Computed values

formula, space group, method, bulk modulus [GPa]
rhombohedral Cu₂MgSe₂, R3̄m, PBEsol, 77
rhombohedral ordered Mg₀.₂₅Cd₀.₇₅Te₀.₇₅Se₀.₂₅, R3m, MACE-MPA-0+D3(BJ) (machine-learned potential), 40
tetragonal Fe₅MnNi₆, P4/mmm, PBEsol, 205
cubic ordered V₃Te₀.₅Se₀.₅, Pm3̄, WC, 186
Sc3Ag3TeSe5, P31m, PET-MAD-S 1.6+D3(BJ) (machine-learned potential), 69
monoclinic ordered AgAl₀.₅Ga₀.₅STe, C2, PET-OMat-S (machine-learned potential), 44
monoclinic CoIr₈Rh₂, C2/m, MACE-MPA-0 (machine-learned potential), 379
orthorhombic PdTaV₄, Cmmm, MACE-MPA-0 (machine-learned potential), 154
orthorhombic AgCo₆Cu, Pmm2, SevenNet-0 (machine-learned potential), 167
hexagonal Cu₇Ni₂, P6̄2m, PBEsol, 178
InAl3As3P, Pm, PBEsol, 71
La2CuZnSi2, P-6m2, PBEsol, 84